Computed values

At the PBEsol level, Pb2CoFe4 (space group R-3m) shows a density ρ of 11.34 g/cm^3, an average distance from each atom to its closest neighbor of 2.490 Å, a length of lattice vector a of 4.187 Å, a cell parameter along the c axis of 20.16 Å and an average distance from the Pb site to its 14 nearest neighbors of 2.925 Å. At the r2SCAN level, Cu5Ru3Nb8 (space group P4mm) shows a density ρ of 9.200 g/cm^3, an average distance from each atom to its closest neighbor of 2.643 Å, a length of lattice vector a of 4.557 Å, a cell parameter along the c axis of 11.86 Å and an average distance from the Nb site to its 14 nearest neighbors of 2.932 Å. At the HSE06 level, HfGa2F8 (space group C2/m) shows a density ρ of 4.929 g/cm^3, an average distance from each atom to its closest neighbor of 1.950 Å, a length of lattice vector a of 8.618 Å, a b-axis length of 7.126 Å, a cell parameter along the c axis of 5.164 Å and a β angle of the conventional unit cell of 93.25 °. According to r2SCAN, RhScBaO6 (space group P312) has a density ρ of 4.537 g/cm^3, a length of lattice vector a of 5.338 Å and a cell parameter along the c axis of 5.654 Å.